Formula  Space group  Case  Method  Remark  Isotropic ¹⁷O hyperfine constant A_iso [MHz]  ¹⁷O anisotropic hfi parameter (A∥ − a)/2 [MHz]  ¹⁷O CQ [MHz]  EFG asymmetry parameter η  Voronoi spin population of the atom [electrons]  l = 0 projected spin population in the atom's PAW sphere [electrons]
monoclinic hafnium(IV) oxide  P21/c  Zr-on-Hf substitution paired with a Ca-on-Hf substitution, charge -1, spin 1/2, about C1 symmetry, nucleus: O with 1 O at 2.13 Å and 4 Hf at 2.21 to 2.34 Å, 2.13 Å from the atom with the most spin  HSE06 hybrid DFT  this charge is never the stable one  -70.9  -57.2  -5.59  0.06  0.348  0.011